First-principles data

- LiCaN(010) slab (Pnma, #62), film thickness 5.4 Å: TPSS (remark: doubtful: it includes the strain energy of another functional's geometry) surface energy γ 1.1 J/m2
- PdNi(10-10) slab (R-3m, #166), film thickness 4.7 Å: EAM (force field) surface energy γ 1.7 J/m2
- eta carbide (Fe2C), (001) face, film thickness 4.2 Å: PBEsol surface energy γ 3.0 J/m2
- CsYHgSe3 (Cmcm), (110) surface, 8.1 Å film: PBEsol surface energy γ 0.4 J/m2
- TiTaSiGe(100) slab (Pmmn, #59), film thickness 7.2 Å: MACE-MPA-0 (machine-learned potential) surface energy γ 1.9 J/m2
- L10 NiPt (P4/mmm), (110) surface, 3.8 Å film: SevenNet-l3i5 (machine-learned potential) surface energy γ 1.7 J/m2
- RuNi (C2/m), (100) surface, 8.3 Å film: PBEsol (remark: doubtful: it includes the strain energy of another functional's geometry) surface energy γ 2.7 J/m2
- half-Heusler NiMnSb(110) slab, film thickness 6.2 Å: SevenNet-l3i5 (machine-learned potential) surface energy γ 1.3 J/m2
- orthorhombic perovskite CaMnO3(100) slab, film thickness 7.9 Å: SevenNet-l3i5 (machine-learned potential) (remark: not the ground state) surface energy γ 0.9 J/m2
- CoNi2Si6(100) slab (Immm, #71), film thickness 3.8 Å: PET-OMat-S (machine-learned potential) surface energy γ 1.4 J/m2
- CdSb(001) slab (Pbca, #61), film thickness 12.8 Å: WC surface energy γ 0.4 J/m2
- YScInN3(110) slab (I4mm, #107), film thickness 7.0 Å: PBE (remark: doubtful: it includes the strain energy of another functional's geometry) surface energy γ 0.8 J/m2